We ran MACE-MPA-0 (machine-learned potential) on IrFeCoSi in F-43m and found that its B$_0$ is 245 GPa.

We ran DFT (PBE) on PbTi2SnO6 in P4/mmm (at 4.5 GPa) and found that its reciprocal of the direction-averaged inverse hole effective mass is 0.399 m_e.

When tetragonal zirconium oxysulfide (-1.2% biaxial strain in the (110) plane) is calculated with DFT-LDA, the effective mass of electrons is 0.41 m_e.

We ran MS2 on tetragonal ZrHfCN in #123 and found that its average DOS within approximately ±0.2 eV of the Fermi level is 0.224 states/eV per atom and its mean Fermi speed is 8.850 10⁵ m/s.